r2SCAN+rVV10 on rev-vdW-DF2 geometries predicts that an ordered monolayer of the silanetriol C4H12O3Si (O-H* + R-Si(OH)3 → O-Si(OH)2R* + H2O, R = butyl) on hydroxylated monoclinic ZrO₂(-111) with 4.5 bridging OH per nm² (remark: this kind of calculation missed its lab check; the silanes aren't cross-linked; at one density or more, includes a rearrangement of the surface; at one density or more, protons moved, so the layer isn't quite the equation's product) has an optimal packing density in terms of energy per molecule, comparing 2.25 and 4.51 of 2.25 molecules/nm².

BEEF-vdW on rev-vdW-DF2 geometries predicts that an ordered monolayer of the alkyne C20H38 (R-C≡CH → RCC* + ½ H2, R = octadecyl) on bare Co(0001) (remark: this kind of calculation missed its lab check) has a surface coverage that minimizes the energy per molecule (out of 3.81, 4.76 and 5.44) of 3.81 molecules/nm².